We ran ωB97X-D3(BJ) on gaseous Fe(OAc)3 (name: tris(acetato)iron) and found that its Hirshfeld atomic charge of Fe is 0.62 e, its Hirshfeld charge on each acetato ligand is -0.21 e, its Hirshfeld spin density on Fe is 4.22 and its Hirshfeld spin population on each acetato ligand is 0.26.